Within r2SCAN meta-GGA, an interstitial B atom in hexagonal NiCu15 (#187) is found to have a binding energy of a single interstitial B atom of -0.96 eV, a V(host + one B atom) − V(host) of 10.1 Å3 and a Δμ_tot of the cell upon incorporation of a single B atom of 0.00 μ_B.

An interstitial B atom in monoclinic HfZr4N (#15) was studied in r2SCAN meta-GGA, where its binding energy of a single interstitial B atom equals 0.74 eV, its V(host + one B atom) − V(host) equals 9.2 Å3 and its Δμ_tot of the cell upon incorporation of a single B atom equals 0.00 μ_B.

An interstitial B atom in triclinic Zr15N16 (#2) was studied in r2SCAN meta-GGA, where its binding energy of a single interstitial B atom equals -1.94 eV, its V(host + one B atom) − V(host) equals -0.6 Å3 and its Δμ_tot of the cell upon incorporation of a single B atom equals 0.00 μ_B.

An interstitial B atom in tetragonal Mn4Si7 (#116) was studied in r2SCAN meta-GGA, where its binding energy of a single interstitial B atom equals -2.68 eV, its V(host + one B atom) − V(host) equals 7.5 Å3 and its Δμ_tot of the cell upon incorporation of a single B atom equals 2.99 μ_B.

An interstitial B atom in tetragonal Nb3Si (#82) was studied in r2SCAN meta-GGA, where its binding energy of a single interstitial B atom equals 0.28 eV, its V(host + one B atom) − V(host) equals 7.2 Å3 and its Δμ_tot of the cell upon incorporation of a single B atom equals 0.00 μ_B.

Within r2SCAN meta-GGA, an interstitial B atom in delta-SrSiO3 (remark: with the framework broken) is found to have a binding energy of a single interstitial B atom of -3.70 eV.

Within r²SCAN+rVV10, interstitial B in Hg2BeTe3 (Cmc21) (remark: with the framework broken) is found to have a binding energy of a single interstitial B atom of -3.57 eV.

Within r2SCAN meta-GGA, interstitial B in CoSi4 (I4/mmm) is found to have a binding energy of a single interstitial B atom of -2.07 eV, a V(host + one B atom) − V(host) of 11.0 Å3 and a Δμ_tot of the cell upon incorporation of a single B atom of 0.00 μ_B.

An interstitial B atom in orthorhombic Hf2TaC3 (#62) was studied in r2SCAN meta-GGA, where its binding energy of a single interstitial B atom equals -2.96 eV, its V(host + one B atom) − V(host) equals 8.2 Å3 and its Δμ_tot of the cell upon incorporation of a single B atom equals 0.00 μ_B.

An interstitial B atom in orthorhombic Ta2S (#57) was studied in r2SCAN meta-GGA, where its binding energy of a single interstitial B atom equals -0.70 eV, its V(host + one B atom) − V(host) equals 6.8 Å3 and its Δμ_tot of the cell upon incorporation of a single B atom equals 0.00 μ_B.

An interstitial B atom in orthorhombic Dy2FeN3 (#71) was studied in r2SCAN meta-GGA (remark: may include the filling of a band), where its binding energy of a single interstitial B atom equals -2.12 eV.

Within r2SCAN meta-GGA, an interstitial B atom in tetragonal Ti4N5 (#87) (remark: with the framework broken) is found to have a binding energy of a single interstitial B atom of 1.52 eV.

Within r2SCAN meta-GGA, interstitial B in HfZrN2 (R-3m) (remark: with one N atom pushed out of its site) is found to have a binding energy of a single interstitial B atom of -3.19 eV and a V(host + one B atom) − V(host) of 13.7 Å3.

Within r2SCAN meta-GGA, an interstitial B atom in hexagonal GaZr4N3 (#194) is found to have a binding energy of a single interstitial B atom of -0.33 eV, a V(host + one B atom) − V(host) of -2.2 Å3 and a Δμ_tot of the cell upon incorporation of a single B atom of 0.00 μ_B.

An interstitial B atom in tetragonal CaNbPd6 (#123) was studied in r2SCAN meta-GGA, where its binding energy of a single interstitial B atom equals 1.04 eV, its V(host + one B atom) − V(host) equals 8.1 Å3 and its Δμ_tot of the cell upon incorporation of a single B atom equals 0.00 μ_B.

An interstitial B atom in hexagonal PrMg5 (#191) was studied in r2SCAN meta-GGA (remark: 4f moments left out), where its binding energy of a single interstitial B atom equals -0.83 eV, its V(host + one B atom) − V(host) equals 1.5 Å3 and its Δμ_tot of the cell upon incorporation of a single B atom equals 0.00 μ_B.